PBEsol (partly with r2SCAN force constants) + T-matrix and Boltzmann transport run on 4H-SiC (space group P6_3mc, no. 186), Fe at an interstitial site, 4H polytype, neutral charge state, 2 unpaired electrons, defect concentration 1 × 10²⁰ cm⁻³, directionally averaged (remark: the same calculation in r2SCAN missed its lab check; leaves out scattering by the defect's spin or reorientation; from a small supercell, whose images affect the defect strongly; rough, as its distortion may be an artifact of one k-point) finished: lattice thermal conductivity at 300 K with defect scattering from force-constant changes only (defect mass neglected) = 186 W m-1 K-1